First-principles data

C [Fd-3m], Ru_C defect, charge -1, spin 1/2, about C3v symmetry, nucleus: C with 3 C at 1.49 to 1.50 Å and 1 Ru at 1.81 Å, 1.81 Å from the atom with the most spin
functional: HSE06
¹³C isotropic hyperfine parameter a_iso: 56.1 MHz
b(¹³C) (where A∥ = a + 2b): 27.6 MHz
∫(ρ↑ − ρ↓) dV over the atom's Voronoi cell: 0.221 electrons
s-projected spin magnetization within the atom's PAW sphere: 0.012 electrons
PAW-sphere p spin population of the atom: 0.134 electrons

4H-SiC, Ag_i defect, 4H polytype, charge 0, spin 1/2, about Cs symmetry, nucleus: C with 4 Si at 1.79 to 1.91 Å, 1.79 Å from the atom with the most spin
functional: PBEsol on HSE06 geometries
remark: this charge is never the stable one
¹³C isotropic hyperfine parameter a_iso: 31.3 MHz
b(¹³C) (where A∥ = a + 2b): 3.11 MHz
∫(ρ↑ − ρ↓) dV over the atom's Voronoi cell: 0.037 electrons